I-42d MgGeP2(110) on P-3m1 ZrSe2(0001); r²SCAN+rVV10 with HSE06 band edges; E_v(MgGeP2) - E_v(ZrSe2): 0.0624 eV; E_c(MgGeP2) - E_c(ZrSe2): 1.30 eV
rhombohedral RbLaS2(10-14) deposited on cubic BaSnO3(110); r²SCAN+rVV10; separation work: 0.790 J m⁻²; minimum interfacial distance: 2.40 Å; potential step due to the interface dipole: -0.365 eV
BeO(10−10)–Bi(0001) interface; r²SCAN+rVV10 with HSE06 band edges; Schottky barrier height for electrons: 5.28 eV
P21/m Zn3Mo2O9(10-2) on Pnnm PtO2(110); r²SCAN+rVV10; separation work: 1.32 J m⁻²; minimum interfacial distance: 1.92 Å; potential step due to the interface dipole: -0.611 eV
cubic MgSe(100) deposited on cubic LaN(100), coincidence cell 2; r²SCAN+rVV10; separation work: 0.614 J m⁻²; minimum interfacial distance: 2.08 Å; potential step due to the interface dipole: 1.23 eV
bct In(110) deposited on hexagonal MnTe(10-10); r²SCAN+rVV10; minimum interfacial distance: 2.97 Å; potential step due to the interface dipole: -0.687 eV
tetragonal MoO2(100) deposited on rhombohedral B6As(10-11); r²SCAN+rVV10; minimum interfacial distance: 1.44 Å; potential step due to the interface dipole: 0.357 eV
Fm-3m K2Se(110) on Pmc21 AlGaN2(100) [wurtzite (11-20)]; r²SCAN+rVV10 with HSE06 band edges; E_v(K2Se) - E_v(AlGaN2): 1.07 eV; E_c(K2Se) - E_c(AlGaN2): -0.354 eV
Fddd SrN6(011) on I-42d CuInSe2(110); r²SCAN+rVV10; separation work: 0.504 J m⁻²; minimum interfacial distance: 2.08 Å; potential step due to the interface dipole: -0.398 eV
BaSO4(001)–Cu(111) interface; r²SCAN+rVV10 (remark: this method failed a lab check: a work of adhesion's change between two substrates); ideal work of separation (W_sep): 0.440 J m⁻²; min(W_sep, 2γ_metal): 0.439 J m⁻²; equilibrium contact angle: 140 °
film of orthorhombic MoO3(100) on cubic SrTe(100); r²SCAN+rVV10 with HSE06 band edges; E_v(MoO3) - E_v(SrTe): -2.37 eV; E_c(MoO3) - E_c(SrTe): -1.37 eV
cubic Si(110) deposited on orthorhombic MgSiN2(010); r²SCAN+rVV10; separation work: 2.39 J m⁻²; minimum interfacial distance: 1.76 Å; potential step due to the interface dipole: 1.69 eV
film of cubic RbCl(100) on cubic BaZrO3(100); r²SCAN+rVV10 with HSE06 band edges; E_v(RbCl) - E_v(BaZrO3): -0.756 eV; E_c(RbCl) - E_c(BaZrO3): 0.857 eV
Ta(110) on Al2O3(01−12) (corundum structure); r²SCAN+rVV10 (remark: this method failed a lab check: a work of adhesion's change between two substrates); ideal work of separation (W_sep): 2.04 J m⁻²; min(W_sep, 2γ_metal): 2.04 J m⁻²; equilibrium contact angle: 107 °
F-43m AlP(110) on R-3 NaBiO3(0001); r²SCAN+rVV10; separation work: 0.208 J m⁻²; minimum interfacial distance: 2.86 Å; potential step due to the interface dipole: 0.518 eV
P-3m1 SrMg2Sb2(0001) on P4/nmm LaSF(101), fit 3; r²SCAN+rVV10 with HSE06 band edges; E_v(SrMg2Sb2) - E_v(LaSF): 2.47 eV; E_c(SrMg2Sb2) - E_c(LaSF): 1.41 eV